* Bi$_2$Te$_2$S (space group R$\bar{3}$m), ε$_{biax}$ = +2.4% in the (0001) plane: PBE+D3(BJ) lowest zone-center optical phonon frequency (negative if imaginary) 38.96 1/cm
* MgIn$_2$O$_4$ (space group Imma): SevenNet-0+D3(BJ) (machine-learned potential) formation energy from the elements -2.00 eV/atom
* TiMo2SnSe8 (space group C2/m), -2% uniaxial strain along [001]: DFT-PBEsol near-Fermi-level density of states (DOS, window half-width ≈ 0.4 eV) 0.496 states/eV per atom, E(ε) − E(0) 1.352 meV atom⁻¹, uniaxial stress (tension positive) -1.004 GPa
* In$_3$NPAs (space group P3m1), uniaxial strain ∥ [0001]: -1.5%: DFT-PBE average transverse strain 0.427 %
* ordered Ga$_{0.5}$Al$_{0.5}$As$_{0.5}$Sb$_{0.5}$ (space group R3m): DFT (LDA) bulk modulus B$_0$ 62 GPa
* TaMo$_2$ (space group P$\bar{3}$m1): DFT (LDA) near-Fermi-level density of states (DOS, window half-width ≈ 0.2 eV) 0.529 states/eV per atom, mean carrier speed at the Fermi energy 7.121 10⁵ m/s
* KAlTi2O6 (space group P4/mmm), on the lattice of KScTi2O6: DFT-PBE average nearest-neighbor distance 2.059 Å, average Al-site bond length (12 nearest neighbors) 2.567 Å
* WSSe, 2D slab, +1.6% equibiaxial in-plane strain: DFT-PBE (remark: doubtful) EA 3.62 eV
* YScN$_2$ (space group P4/mmm): SevenNet-0 (machine-learned potential) cell volume per atom 13.3 A^3/atom
* Sn2ZrTiO6 (space group P4/mmm): mBJ reciprocal of the direction-averaged inverse hole effective mass 0.455 mₑ
* ordered Hf$_{0.5}$Zr$_{0.5}$O$_2$ (space group Pmmn): MACE-MPA-0 (machine-learned potential) cell volume per atom 11.5 A^3/atom
* SrCoSO$_2$ (space group P4/mmm): DFT-PBEsol magnetization M 0.00 μB/atom
* Ta$_3$SbO$_{10}$ (space group P4mm), at a pressure of 6 GPa: DFT-r2SCAN computed bandgap energy 2.22 eV
* PdNiSi2 (space group Pmn21): DFT-PBEsol lowest zone-center optical phonon frequency (negative if imaginary) 109.9 1/cm
* Zr$_2$TiSiO$_8$ (space group Cmmm): DFT-PBE bulk modulus B$_0$ 216 GPa
* TiNbV2N4 (space group P3m1), -1.5% biaxial strain in the (0001) plane: DFT-PBEsol ε$_⊥$ (normal to the (0001) plane) 0.609 %
* TiMoN2 (space group P-6), +2% uniaxial strain along [11-20]: MS2 computed bandgap energy 0.00 eV
* Nb3ZrO8 (space group Cmmm): PW91 (remark: doubtful) near-Fermi-level density of states (DOS, window half-width ≈ 0.4 eV) 0.831 states/eV per atom
* Ca2H2ClBr (space group P4mm): optB88-vdW formation energy from the elements -1.80 eV/atom
* NiCoIn (space group P63/mmc), at 4 GPa: DFT-PBE (remark: doubtful) magnetization M 0.29 μB/atom
* NiGe (space group P6$_3$/mmc): PET-OMat-S (machine-learned potential) bulk modulus B$_0$ 138 GPa
* ZnSnCSe (space group I212121): DFT-PBEsol computed bandgap energy 0.00 eV
* PtNiAl$_2$ (space group Pmn2$_1$), uniaxial strain ∥ [010]: -1.5%: DFT-PBE near-Fermi-level density of states (DOS, window half-width ≈ 0.2 eV) 0.346 states/eV per atom, E(ε) − E(0) 1.313 meV atom⁻¹, uniaxial stress (tension positive) -1.919 GPa
* ordered Mg$_{0.5}$Zn$_{0.5}$HfO$_3$ (space group R3), at a pressure of 6 GPa: DFT-r2SCAN (remark: doubtful) cell volume per atom 11.0 A^3/atom